Sc$_5$Ni (C2/m) (at 8 GPa) was studied in GGA-PBEsol, where its density of electronic states g(E) within roughly 0.2 eV on either side of the Fermi level equals 1.142 states/eV per atom.